MgPdCuGa [#216] by GAM → bulk modulus B0 96 GPa